Simulation summary

compound	symmetry	case	theory	result
CuMgPdZr	F-43m	(110) slab, 9.1 Å film	optB88-vdW	density of electronic states g(E) within roughly 0.2 eV on either side of the Fermi level 0.793 states/eV per atom
A15 niobium stannide	-	-	AM05	density of electronic states g(E) within roughly 0.4 eV on either side of the Fermi level 1.188 states/eV per atom
Al4MoTi	-	film, in (001) orientation,, about 12 Å thick ({001} on the underlying tetragonal axes)	rev-vdW-DF2	density of electronic states g(E) within roughly 0.2 eV on either side of the Fermi level 0.625 states/eV per atom; maximum spin magnetic moment on a single atom 0.000 μ_B
Al3As3In2P2	C2	(100) slab, 9.1 Å film	DFT (r2SCAN)	surface energy per unit area 1.1 J/m^2